Calculated properties

## Zn3CuTe4 [#215], (110) plane strained biaxially by -1%
PBEsol results
computed band gap: 0.00 eV

## GaAl3Cd4As4O4 [#1], in the Mg4Al3GaAs4O4 lattice
optB86b-vdW results
computed band gap: 0.53 eV

## 8H-zinc sulfide
r2SCAN results
computed band gap: 2.72 eV
experiment: band gap 3.83 eV (8H)

## SiSSe [#46]
DD-RSH-CAM results
computed band gap: 3.91 eV

## AlMnF5 [#71]
HSE06 results
computed band gap: 5.82 eV

## GaAl2As3 [Imm2]
HSE06 results
computed band gap: 2.11 eV

## tungsten dinitride (WN2) [#187], (10-10) plane strained biaxially by +2.4%
HSE06 results
computed band gap: 1.40 eV

## Al4ScY3Ge4 [#8]
r2SCAN results
computed band gap: 0.00 eV

## strontium hexafluorogermanate (SrGeF6) [#225]
HISS results
computed band gap: 9.99 eV

## Al4Cu2RuIr [#156]
HSE06 results
computed band gap: 0.00 eV

## Cu2AuSbS4 [#121], +2% uniaxial deformation along [001], cell otherwise fixed
PBEsol+D3(BJ) results
computed band gap: 0.00 eV

## rutile SnO2 [P42/mnm]
HSE06 results
computed band gap: 2.93 eV
experiment: band gap 3.7 eV (rutile, 0 K)

## W2MoTi3Ge2Si [#38]
PBEsol results
computed band gap: 0.00 eV

## Al4BAs5 [#160]
PBEsol results
computed band gap: 0.35 eV

## Sr3Mn2O8 [R-3m]
HSE06 results
computed band gap: 3.36 eV

## SnTi2Ca2SiO10 [#5], (010) plane strained biaxially by +1.5%
PBEsol results
computed band gap: 2.65 eV

## Mg3Ca [Fm-3m], on the lattice of Mg3La
HSE06 results
computed band gap: 0.00 eV

## WTa5 [#10]
optB88-vdW results
computed band gap: 0.00 eV

## Ba2GeS4 [#11]
PBEsol results
computed band gap: 2.26 eV

## NaBa2SbO [P4/mmm]
PBEsol results
computed band gap: 0.00 eV

## SnGa2PdCa [#107]
HSE06 results
computed band gap: 0.00 eV

## AlGaIn3P5 [#8], at p = 6 GPa
HSE06 results
computed band gap: 2.05 eV

## NiRuMo2 [#25]
HISS results
computed band gap: 0.00 eV

## aluminum tantalate (AlTaO4) [#216]
LC-ωPBE results
computed band gap: 11.81 eV

## LiScPtSi [F-43m], +1% biaxial strain in the (001) plane
DSH results
computed band gap: 1.31 eV

## Cu2LuLaO2Se2 [#99], (100) plane strained biaxially by +1%
TASK results
computed band gap: 2.12 eV

## sodium lanthanum sulfide (NaLaS2) [#166]
r²SCAN0 results
computed band gap: 4.33 eV

## sodium nitrate (NaNO3) [#59]
r2SCAN results
computed band gap: 3.19 eV

## Sc3InO6 [P-3m1]
evGW@r²SCAN results
computed band gap: 5.00 eV

## ZnMg5S2Te4 [#156], (0001) plane strained biaxially by +2.4%
GLLB-SC results
computed band gap: 3.07 eV

## RhWV2 [#123]
rSCAN results
computed band gap: 0.00 eV

## Cu2HgGeSSe3 [Cm]
r²SCAN+SOC results
remark: doubtful: the gap is so narrow that the bands may be crossed or inverted
computed band gap: 0.02 eV